Computed values

r2SCAN meta-GGA predicts that Mn<sub>2</sub>FeAs [F-43m] has a nearest neighbours (Fe–As) of 2.56 Å, a nearest neighbours (Mn–Fe) of 2.56 Å and a nearest neighbours (Mn–Mn) of 2.56 Å.
r2SCAN meta-GGA gives La2Ni4AgSb3 [P-4m2] a nearest neighbours (Ni–Sb) of 2.49 Å, a nearest neighbours (Ni–Ag) of 2.54 Å and a nearest neighbours (La–Ni) of 3.28 Å.
r2SCAN meta-GGA gives Li<sub>3</sub>Mg<sub>2</sub>PaSe<sub>6</sub> [C2/m] a nearest neighbours (Mg–Se) of 2.75 Å, a nearest neighbours (Pa–Se) of 2.77 Å and a nearest neighbours (Li–Se) of 2.78 Å.
r2SCAN+U+rVV10 gives Cs<sub>2</sub>MoBrCl<sub>5</sub> [I4mm] a nearest neighbours (Mo–Cl) of 2.39 Å, a nearest neighbours (Mo–Br) of 2.59 Å and a nearest neighbours (Cs–Br) of 3.61 Å.
r2SCAN meta-GGA gives In<sub>2</sub>Ga<sub>6</sub>Sn [P-3m1] a nearest neighbours (Ga–Ga) of 2.69 Å, a nearest neighbours (Ga–Sn) of 2.86 Å and a nearest neighbours (In–Ga) of 3.30 Å.
r2SCAN meta-GGA predicts that YBiO<sub>2</sub>F<sub>2</sub> [P-4m2] has a nearest neighbours (Y–F) of 2.28 Å and a nearest neighbours (Bi–O) of 2.37 Å.
r2SCAN+rVV10 predicts that BaAgTaS<sub>4</sub> [P2<sub>1</sub>/m] has a nearest neighbours (Ta–S) of 2.27 Å, a nearest neighbours (Ag–S) of 2.50 Å and a nearest neighbours (Ba–S) of 3.13 Å.
r2SCAN meta-GGA predicts that Pb<sub>2</sub>IF<sub>3</sub> [Cmcm] has a nearest neighbours (Pb–F) of 2.23 Å and a nearest neighbours (I–F) of 3.68 Å.